With rev-vdW-DF2, we obtain for the band of the Ge-Si stretch of SiH3 bonded to Ge (mixed with the motion of the slab's own bonds; one mode per cell) at the reacting site after the step SiH4(g) → SiH3* + H* (at the two atoms of one dimer (bare Si and bare Ge)) on otherwise H-terminated Si(001)-2×1 (A_cell = 2.4 nm²) (remark: the product may have lower forms) a ν̃_harm of 341 1/cm.